Simulation summary

Task: estimate the MACE-MPA-0 (machine-learned potential) result for rhombohedral BiGaSb2Te6 (space group R3m) (remark: doubtful: it includes the strain energy of another functional's geometry).
Answer: E_f -0.20 eV/atom

Q: What does GGA-PBE give for PtNiGeSi (space group Pm)?
A: The lattice parameter a is 5.471 Å, the b lattice parameter is 3.554 Å, the unit-cell edge length c is 5.992 Å, the density is 10.11 g/cm3, the average nearest-neighbor distance is 2.383 Å and the conventional unit-cell parameter β is 90.24 degrees.

Q: What does optB88-vdW give for orthorhombic Ga3Al3NAs5 (space group Pmm2) ((001) biaxial strain, ε = +1.6%)?
A: The CBM effective mass is 0.19 m_0.

Q: What does LDA give for ZnBi (space group Pbca) (+3% biaxial strain in the (001) plane)?
A: The near-Fermi-level density of states (DOS, window half-width ≈ 0.4 eV) is 0.143 states/eV per atom, the energy relative to the unstrained structure is 12.23 meV/atom and the average of the two in-plane principal stresses (tension taken as positive) is 2.382 GPa.

Q: What does GGA-PBE give for orthorhombic PbTiGe2 (space group Pmm2) (fixed PbSiGe2 cell)?
A: The near-Fermi-level density of states (DOS, window half-width ≈ 0.2 eV) is 0.601 states/eV per atom and the mean Fermi speed is 2.592 10⁵ m/s.

Q: What does r2SCAN+D3(BJ) give for BiSb3Se3Te3 (space group R3m) (-0.75% biaxial strain in the (001) plane)?
A: The mean atomic volume is 30.1 A^3/atom.

Task: estimate the PBE+D3(BJ) result for trigonal TiSn3S3Se5 (space group P3m1) ((0001) biaxial strain, ε = +1%).
Answer: (0001) out-of-plane strain -0.891 %

Q: What does GGA-PBEsol give for LiInO2 (space group I41/amd) (+3% biaxial strain in the (001) plane)?
A: The mean atomic volume is 11.1 A^3/atom.

Q: What does HSE06@PBE give for In2PAs (space group P3m1) (-1.5% uniaxial strain along [0001], other dimensions held)?
A: The calculated electronic band gap is 0.92 eV.

Task: estimate the GGA-PBE result for monoclinic Sc4In3N7 (space group Cm) (remark: doubtful: it includes the strain energy of another functional's geometry).
Answer: E_f -0.92 eV/atom

Task: estimate the GGA-PBE result for tetragonal WMoO6 (space group P4mm) (under 1.5 GPa pressure) (remark: without LO-TO splitting).
Answer: top zone-centre optical mode 995 cm^-1

Q: What does GGA-PBE give for Hf2CSi (space group R-3m) (-2% biaxial strain in the (0001) plane)?
A: The mean atomic volume is 15.3 A^3/atom.